crystal  case  method  remark  QTAIM charge of the molecule [e]  length of the intramolecular bond (r_intra) [Å]  maximum atomic displacement of the glass [Å]  glass strain energy [eV]
amorphous GeS2  one HCl molecule, at one cell's lowest site, centred 3.56 Å from the nearest atom of the undisturbed glass, closest contact H to S 2.37 Å, at rest  r²SCAN+rVV10  a learned potential made the glass; for the intact gas, which may also react with the glass  -0.04  1.301  0.06  0.01